DFT results

crystal; case; functional; remark; E_t − E_v (+6/+5), a-In2O3 [eV]
single oxygen vacancy with an added NH unit near the amorphous HfO2/amorphous In2O3 heterointerface; 0.0 Å into the amorphous HfO2 from interface 1; r²SCAN; "one site in one model; one charge is only metastable; the glass itself may hold the carrier; the passivant doesn't stay bonded at the defect; the defect moves or rebonds away from this site; includes a wider rearrangement of the stack; its depth differs with its charge; the same calculation in HSE06 missed its lab check"; -0.19